* fluorite-type CoSi2 in Fm-3m: r²SCAN resistivity at 300 K 8.9 μΩ cm [measured: resistivity = 15 μΩ cm (single crystal, 298 K, high residual resistivity from defects)]